CrO2Cl → CrO2 + Cl (gas phase) by r2SCAN-D4//ωB97X-D3(BJ) (remark: not checked against measurements; the double hybrid and the other functionals disagree) -> bond dissociation energy at 0 K 4.08 eV
GaF3(01-12) at its sixfold site, reaction GaCl2* + F* → Ga vacancy + GaFCl2(g) at a top Ga atom (originally bonded to 6 F), 2.01 nm² cell by rev-vdW-DF2//r2SCAN+rVV10 (remark: not checked against measurements; a state may be metastable) -> desorption energy of the etch product 2.95 eV
molybdenum at the (10-13)[1-210] symmetric tilt grain boundary in hcp ruthenium, Γ = 1/0.67 atoms/nm² by r2SCAN (remark: only its sign was checked against measurements; the host has moments that may be an artifact) -> Rice-Wang change in the work of separation per solute atom (negative if embrittling) (solute at its most stable site on either fracture surface) 0.02 eV, change in the work of separation per area (solute at its most stable site on either fracture surface) 0.00 J/m²
bare W(110), HfI4 adsorbed on a full inhibitor layer of acetylacetone (enol) (bound by Hacac → C5H7O2* + ½ H2; 2.7 per nm²), less one molecule per cell,, 1.48 nm² cell by r2SCAN+rVV10 (remark: not checked against measurements) -> molecular adsorption energy (negative if bound) -3.72 eV
α-AlF3(01-12) with a single AlF3 ad-unit, reaction Al* + 3 F* + Hacac(g) → AlF2(acac)(g) + HF(g) at the added Al atom (originally bonded to 5 F), lateral cell area of 1.92 nm² by ωB97M-V//r2SCAN+rVV10 (remark: r2SCAN+rVV10 missed its lab check on which materials etch) -> overall reaction energy per atom removed 2.10 eV
MnP-type ZrTe, relaxed using the r2SCAN functional, b the shortest axis and a the longest by PBEsol + Boltzmann transport with a constant mean free path (remark: the same calculation in r2SCAN missed its lab check) -> apparent carrier density from the size of the mean Hall coefficient at 295 K 0.614 ×10²² cm⁻³, Hall mobility at 295 K per nm of mean free path 2.79 cm²/(V s)
amorphous Y2O3, reaction Y-O + H2O → Y-OH + H-O of one molecule with one Y-O bond, at one 2.27 Å bond picked for a low product and as typical, with the attacked Y bonded to 7 O, and the leaving O to 4 Y at angles of 93°, 123° and 133° to the bond, at the transition state by r2SCAN+rVV10 (remark: a learned potential made the glass; other bonds change too; the attacked bond doesn't fully break) -> Bader charge of the attacked Y 2.24 e, Bader charge of the leaving O -1.43 e, Bader charge of the molecule's O -1.37 e, Bader charge of the transferred H 0.60 e
low-density amorphous structure of InGaZnO4 at 4.75 grams per cubic centimetre, Ga atom (bonded to 4 O; 2.95 Å from the defect) at interstitial H (charge -1; as a hydroxyl; nearest metals Zn at 2.6 Å, In at 2.7 Å, Ga at 2.7 Å, Zn at 2.8 Å and Ga at 2.9 Å) by LAK on r2SCAN geometries (remark: such values missed their lab check; a learned potential made the glass; metals trap two of the electrons, and in HSE06 such forms are almost never as stable as charge +1; includes a lasting rearrangement of the glass; the sign means little, as η is near 1) -> quadrupole coupling C_Q of ⁷¹Ga -21.7 MHz